DFT results

crystal	case	method	maximum attractive force on the departing H atom [eV/Å]	displacement of H along the outward surface normal at the maximum restoring force [Å]	polar emission angle as the H comes clear of the surface [°]	lateral KE of the ejected H as it comes clear [eV]	slab KE as H clears the surface [eV]	displacement of the most displaced slab atom as the hydrogen atom clears the surface [Å]
initially bare W(110), then modified (added H: 14.2 per nm²)	recoil ejection of H from the surface, kick along the outward normal to the H atom, which has 3 H-W bonds to the surface and is outermost, 0.85 nm² cell at 0 K, one trajectory after a recoil of 3.294 eV	r2SCAN molecular dynamics	2.11	0.89	34	0.07	0.01	0.04